| Formula | Symmetry | Case | Functional | Remark | Result |
|---|---|---|---|---|---|
| Ti3InN | R-3m | - | SOGGA11 | - | computed energy gap between occupied and unoccupied states 0.000 eV |
| CdZn2O3 | Pm | N substituting for O (NO) (site 4 of 6), 16.7% N-doped | r2SCAN+D4 | - | computed energy gap between occupied and unoccupied states 0.000 eV |
| ordered Cd0.75Zn0.25O | Cmmm | - | EV93 | - | computed energy gap between occupied and unoccupied states 0.000 eV |
| CsPdCl3 | Ibam | Cu substituting for Pd, 1 in 8 | DFT (r2SCAN) | - | computed energy gap between occupied and unoccupied states 1.082 eV |
| Y2Sc3GaN6 | C2/m | neutral Sc vacancy (site 2 of 2), 36-atom cell | hybrid DFT (HSE06) | - | computed energy gap between occupied and unoccupied states 0.000 eV |
| In4GaAs3Sb2 | R3m | - | hybrid DFT (HSE06) | - | computed energy gap between occupied and unoccupied states 0.000 eV |
| reidite (ZrSiO4) | I41/a | Ru substituting for Zr, 1 in 4 | DSH | - | computed energy gap between occupied and unoccupied states 3.798 eV; net spin magnetic moment per cell 2 μB; maximum local spin moment 1.502 μB |
| SrMg2Bi2 | P-1 | Y substituting for Sr, 1 in 5 | DFT (LDA) | - | computed energy gap between occupied and unoccupied states 0.000 eV |
| MnS2 | - | Fe substituting for Mn (FeMn) in a sheet, 14.3% Fe-doped | DFT (LDA) | - | computed energy gap between occupied and unoccupied states 0.000 eV |
| Ag2MnCl5 | P1 | neutral Mn-on-Ag antisite (4-fold site), 32-atom cell | hybrid DFT (HSE06) | - | computed energy gap between occupied and unoccupied states 1.197 eV; net spin magnetic moment per cell 22 μB; maximum local spin moment 4.527 μB |
| SiGe | R3 | - | hybrid DFT (HSE06) | - | computed energy gap between occupied and unoccupied states 0.052 eV |
| ordered HfS1.6Se0.4 | P3m1 | As substituting for S (AsS) (site 6 of 8), on 1 of 24 sublattice sites | BEEF-vdW | - | computed energy gap between occupied and unoccupied states 0.000 eV |
| Mo2CrS2Se4 | P3m1 | Sb substituting for Se (site 2 of 4), 1 in 16 | hybrid DFT (HSE06) | doubtful: the moment doesn't fit the electron count, so bands are partly filled on this k-mesh | computed energy gap between occupied and unoccupied states 0.000 eV; net spin magnetic moment per cell 8.5 μB; maximum local spin moment 2.721 μB |
| GeSb2S4 | R3m | neutral antisite Ge on the S sublattice (GeS) (site 2 of 4), 28-site supercell | DFT (r2SCAN) | - | computed energy gap between occupied and unoccupied states 0.000 eV |
| CuAlTe2 | I-42d | Ti substituting for Cu, 1 in 8 | DFT (PBEsol) | - | computed energy gap between occupied and unoccupied states 0.000 eV |
| BeCu2Cl4 | I-42m | neutral Cu interstitial (Cu_i), 35-site supercell | evGW@r2SCAN | - | computed energy gap between occupied and unoccupied states 2.147 eV |
| chalcopyrite AgAlSe2 | - | Ti substituting for Al (TiAl), on 1 of 10 sublattice sites | hybrid DFT (HSE06) | - | computed energy gap between occupied and unoccupied states 1.990 eV; net spin magnetic moment per cell 1 μB; maximum local spin moment 0.897 μB |
| CoB2SnO6 | R-3 | Sb substituting for Sn (SbSn), on 1 of 4 sublattice sites | hybrid DFT (HSE06) | - | computed energy gap between occupied and unoccupied states 1.171 eV; net spin magnetic moment per cell 11 μB; maximum local spin moment 2.727 μB |
| NaGeSb | P63mc | Si substituting for Sb, 1 in 8 | vdW-DF3-opt2 | - | computed energy gap between occupied and unoccupied states 0.000 eV |
| PbRu2O6 | P-31m | neutral O vacancy, 27-atom cell | hybrid DFT (HSE06) | doubtful: the cell isn't fully relaxed | computed energy gap between occupied and unoccupied states 0.000 eV |
| SnGe3SeTe3 | Cm | Al substituting for Ge (AlGe) (site 3 of 3), on 1 of 18 sublattice sites | hybrid DFT (HSE06) | doubtful | computed energy gap between occupied and unoccupied states 0.000 eV |
| Cd5Zn5S8Se2 | Cm | neutral Zn-site vacancy (VZn) (site 5 of 5), 40-site supercell | B1WC | - | computed energy gap between occupied and unoccupied states 0.000 eV |
| ordered Sc2S2.5Se0.5 | C2/m | Ca substituting for Sc (CaSc) (next to 5 S and 1 Se), 6.25% Ca-doped | DFT (LDA) | - | computed energy gap between occupied and unoccupied states 0.000 eV |
| Ag2HgSiS2Se2 | C2 | As substituting for Se, 1 in 8 | WC | - | computed energy gap between occupied and unoccupied states 0.000 eV |
| Sc7NiI12 | R-3 | neutral Sc-site vacancy (VSc) (10-fold site), 40-site supercell | hybrid DFT (HSE06) | - | computed energy gap between occupied and unoccupied states 0.599 eV; net spin magnetic moment per cell 1 μB; maximum local spin moment 0.700 μB |
| In3GaAl3As7 | Imm2 | neutral As-site vacancy (VAs) (site 3 of 7), 28-site supercell | DFT (PBEsol) | - | computed energy gap between occupied and unoccupied states 0.000 eV |
| AgCdGaTe3 | Cm | Au substituting for Ag, 1 in 6 | DFT (PBEsol) | - | computed energy gap between occupied and unoccupied states 0.000 eV |
| beta-Bi2Ti4O11 | - | vanadium substituting for Ti (site 2 of 2), on 1 of 8 sublattice sites | DD-PBE0 | - | computed energy gap between occupied and unoccupied states 2.282 eV; net spin magnetic moment per cell 1 μB; maximum local spin moment 0.731 μB |
| Cd25Fe2S27 | R3m | long dopant–dopant distance | optPBE-vdW | doubtful: the moment doesn't fit the electron count, so bands are partly filled on this k-mesh | computed energy gap between occupied and unoccupied states 0.000 eV |
| HfCrRuAl | F-43m | Mo substituting for Cr, 1 in 8 | DFT (PBEsol) | doubtful: the moment doesn't fit the electron count, so bands are partly filled on this k-mesh | computed energy gap between occupied and unoccupied states 0.000 eV |
| TiSn3S4Te4 | Cm | - | hybrid DFT (HSE06) | - | computed energy gap between occupied and unoccupied states 0.019 eV |
| LiAgPb2Cl6 | R3 | neutral Cl-site vacancy (VCl) (site 1 of 2), 40-site supercell | r2SCAN0 | - | computed energy gap between occupied and unoccupied states 2.128 eV; net spin magnetic moment per cell 1 μB; maximum local spin moment 0.196 μB |